Computed values

Cr8Al7TlSb8O48 [Cmm2] was studied in r²SCAN, where its ρ equals 5.79 g/cm3, its energy relative to competing phases equals 56 meV/atom and its cohesive energy equals 5.08 eV atom⁻¹.